| Crystal | Space group | experiment | Theory | Result |
|---|---|---|---|---|
| LaCo2B2 | I4/mmm | - | r2SCAN meta-GGA | dν/dP of the highest-wavenumber mode 4.2 cm-1/GPa; Grüneisen parameter of the highest-frequency mode 0.97; min. Grüneisen γ (modes ≥ 50 cm-1) 0.63; bulk modulus of elasticity 141 GPa |
| LiAl(PO4)(OH) | P-1 | - | r2SCAN meta-GGA | dν/dP of the highest-wavenumber mode -4.3 cm-1/GPa; Grüneisen parameter of the highest-frequency mode -0.14; min. Grüneisen γ (modes ≥ 50 cm-1) -0.15; bulk modulus of elasticity 116 GPa |
| L12 TiZn3 | Pm-3m | - | r2SCAN meta-GGA | dν/dP of the highest-wavenumber mode 4.2 cm-1/GPa; Grüneisen parameter of the highest-frequency mode 1.73; min. Grüneisen γ (modes ≥ 50 cm-1) 1.73; bulk modulus of elasticity 112 GPa |
| NiAs-type nickel bismuthide | P63/mmc | - | r2SCAN meta-GGA | dν/dP of the highest-wavenumber mode 5.1 cm-1/GPa; Grüneisen parameter of the highest-frequency mode 2.49; min. Grüneisen γ (modes ≥ 50 cm-1) 2.0; bulk modulus of elasticity 101 GPa |
| SO3 (sulfuric anhydride) | P21/c | - | r2SCAN+rVV10 | dν/dP of the highest-wavenumber mode 4.4 cm-1/GPa; Grüneisen parameter of the highest-frequency mode 0.04; min. Grüneisen γ (modes ≥ 50 cm-1) 0.0; bulk modulus of elasticity 16 GPa |
| BaAlGeH | P3m1 | - | r2SCAN meta-GGA | dν/dP of the highest-wavenumber mode 12.1 cm-1/GPa; Grüneisen parameter of the highest-frequency mode 0.45; min. Grüneisen γ (modes ≥ 50 cm-1) 0.45; bulk modulus of elasticity 49 GPa |
| Ba2MnO3 | C2/c | - | r2SCAN+U | dν/dP of the highest-wavenumber mode 6.9 cm-1/GPa; Grüneisen parameter of the highest-frequency mode 0.83; min. Grüneisen γ (modes ≥ 50 cm-1) 0.28; bulk modulus of elasticity 72 GPa |
| Sr2Ru3O8 | C2/m | - | r2SCAN meta-GGA | dν/dP of the highest-wavenumber mode 3.9 cm-1/GPa; Grüneisen parameter of the highest-frequency mode 0.78; min. Grüneisen γ (modes ≥ 50 cm-1) -0.7; bulk modulus of elasticity 124 GPa |
| V5S8 | C2/m | - | r2SCAN meta-GGA | dν/dP of the highest-wavenumber mode 3.4 cm-1/GPa; Grüneisen parameter of the highest-frequency mode 0.54; min. Grüneisen γ (modes ≥ 50 cm-1) 0.35; bulk modulus of elasticity 69 GPa |
| ordered Sn0.5Ge0.5Te | Pm | - | r2SCAN+rVV10 | dν/dP of the highest-wavenumber mode -6.7 cm-1/GPa; Grüneisen parameter of the highest-frequency mode -1.60; min. Grüneisen γ (modes ≥ 50 cm-1) -2.7; bulk modulus of elasticity 34 GPa |
| moganite (silicon dioxide) | - | SiO2 (amorphous, fused quartz): bulk modulus = 36.9 GPa (293 K) | r2SCAN meta-GGA | dν/dP of the highest-wavenumber mode -1.5 cm-1/GPa; Grüneisen parameter of the highest-frequency mode -0.03; min. Grüneisen γ (modes ≥ 50 cm-1) -0.37; bulk modulus of elasticity 25 GPa |
| eta-Nb3Cr3C | - | - | r2SCAN meta-GGA | dν/dP of the highest-wavenumber mode 3.9 cm-1/GPa; Grüneisen parameter of the highest-frequency mode 1.43; min. Grüneisen γ (modes ≥ 50 cm-1) 0.94; bulk modulus of elasticity 250 GPa |
| MnGaB | Cmmm | - | r2SCAN meta-GGA | dν/dP of the highest-wavenumber mode 2.9 cm-1/GPa; Grüneisen parameter of the highest-frequency mode 0.38; bulk modulus of elasticity 120 GPa |
| CaGe2O5 | Pbam | - | r2SCAN meta-GGA | dν/dP of the highest-wavenumber mode 7.2 cm-1/GPa; Grüneisen parameter of the highest-frequency mode 1.47; min. Grüneisen γ (modes ≥ 50 cm-1) 0.4; bulk modulus of elasticity 162 GPa |
| ZrGeTe4 | Cmc21 | - | r2SCAN+rVV10 | dν/dP of the highest-wavenumber mode 5.3 cm-1/GPa; Grüneisen parameter of the highest-frequency mode 0.57; min. Grüneisen γ (modes ≥ 50 cm-1) -0.07; bulk modulus of elasticity 26 GPa |
| Fe7Pt | Im-3m | - | r2SCAN meta-GGA | dν/dP of the highest-wavenumber mode 3.3 cm-1/GPa; Grüneisen parameter of the highest-frequency mode 2.10; min. Grüneisen γ (modes ≥ 50 cm-1) 1.35; bulk modulus of elasticity 194 GPa |
| Li2CdGeS4 | Pmn21 | - | r2SCAN meta-GGA | dν/dP of the highest-wavenumber mode 11.4 cm-1/GPa; Grüneisen parameter of the highest-frequency mode 1.15; min. Grüneisen γ (modes ≥ 50 cm-1) -1.1; bulk modulus of elasticity 42 GPa |
| BiMnVO5 | P-1 | - | r2SCAN+U | dν/dP of the highest-wavenumber mode -3.9 cm-1/GPa; Grüneisen parameter of the highest-frequency mode -0.23; min. Grüneisen γ (modes ≥ 50 cm-1) -0.25; bulk modulus of elasticity 51 GPa |
| clinopyroxene CaCoGe2O6 | - | - | r2SCAN+U | dν/dP of the highest-wavenumber mode 3.3 cm-1/GPa; Grüneisen parameter of the highest-frequency mode 0.41; min. Grüneisen γ (modes ≥ 50 cm-1) 0.0; bulk modulus of elasticity 105 GPa |
| olivine-type Mn2SnSe4 | - | - | r2SCAN+rVV10 | dν/dP of the highest-wavenumber mode 4.3 cm-1/GPa; Grüneisen parameter of the highest-frequency mode 0.84; min. Grüneisen γ (modes ≥ 50 cm-1) -1.6; bulk modulus of elasticity 51 GPa |
| KNaGdNbO5 | P4/nmm | - | r2SCAN meta-GGA | dν/dP of the highest-wavenumber mode 8.5 cm-1/GPa; Grüneisen parameter of the highest-frequency mode 0.89; min. Grüneisen γ (modes ≥ 50 cm-1) 0.06; bulk modulus of elasticity 84 GPa |
| Ba4Hf3S10 | I4/mmm | - | r2SCAN+rVV10 | dν/dP of the highest-wavenumber mode 7.8 cm-1/GPa; Grüneisen parameter of the highest-frequency mode 1.37; min. Grüneisen γ (modes ≥ 50 cm-1) 0.2; bulk modulus of elasticity 72 GPa |
| antiperovskite Mn3ZnN | Pm-3m | - | r2SCAN meta-GGA | dν/dP of the highest-wavenumber mode 7.2 cm-1/GPa; Grüneisen parameter of the highest-frequency mode 1.53; min. Grüneisen γ (modes ≥ 50 cm-1) 0.95; bulk modulus of elasticity 132 GPa |
| ordered In1.5Ga0.5O3 | Ia-3 | - | r2SCAN meta-GGA | dν/dP of the highest-wavenumber mode 5.5 cm-1/GPa; Grüneisen parameter of the highest-frequency mode 1.50; min. Grüneisen γ (modes ≥ 50 cm-1) 0.2; bulk modulus of elasticity 177 GPa |
| tilasite (CaMg(AsO4)F) | - | - | r2SCAN meta-GGA | dν/dP of the highest-wavenumber mode 5.1 cm-1/GPa; Grüneisen parameter of the highest-frequency mode 0.54; min. Grüneisen γ (modes ≥ 50 cm-1) -0.4; bulk modulus of elasticity 91 GPa |
| AgIn3As2S2 | P-4m2 | - | r2SCAN+rVV10 | dν/dP of the highest-wavenumber mode 5.9 cm-1/GPa; Grüneisen parameter of the highest-frequency mode 1.23; min. Grüneisen γ (modes ≥ 50 cm-1) -1.4; bulk modulus of elasticity 61 GPa |
| Y4IrIn | F-43m | - | r2SCAN meta-GGA | dν/dP of the highest-wavenumber mode 4.2 cm-1/GPa; Grüneisen parameter of the highest-frequency mode 1.51; min. Grüneisen γ (modes ≥ 50 cm-1) 0.1; bulk modulus of elasticity 68 GPa |
| rutile tantalum(IV) oxide | P42/mnm | - | r2SCAN meta-GGA | dν/dP of the highest-wavenumber mode 6.3 cm-1/GPa; Grüneisen parameter of the highest-frequency mode 2.42; min. Grüneisen γ (modes ≥ 50 cm-1) -10.9; bulk modulus of elasticity 279 GPa |
| La2CrO6 | C2/c | - | r2SCAN meta-GGA | dν/dP of the highest-wavenumber mode 3.1 cm-1/GPa; Grüneisen parameter of the highest-frequency mode 0.36; min. Grüneisen γ (modes ≥ 50 cm-1) 0.09; bulk modulus of elasticity 109 GPa |
| SrMoO3 (strontium molybdenum trioxide) | P4/mmm | - | r2SCAN+U | dν/dP of the highest-wavenumber mode 8.3 cm-1/GPa; Grüneisen parameter of the highest-frequency mode 2.28; min. Grüneisen γ (modes ≥ 50 cm-1) 0.63; bulk modulus of elasticity 181 GPa |
| HoNi4P2 | P42/mnm | - | r2SCAN meta-GGA | dν/dP of the highest-wavenumber mode 4.1 cm-1/GPa; Grüneisen parameter of the highest-frequency mode 2.06; min. Grüneisen γ (modes ≥ 50 cm-1) 1.34; bulk modulus of elasticity 185 GPa |
| RbLu(SO4)2 | P2/c | - | r2SCAN meta-GGA | dν/dP of the highest-wavenumber mode 5.8 cm-1/GPa; Grüneisen parameter of the highest-frequency mode 0.15; min. Grüneisen γ (modes ≥ 50 cm-1) -0.03; bulk modulus of elasticity 34 GPa |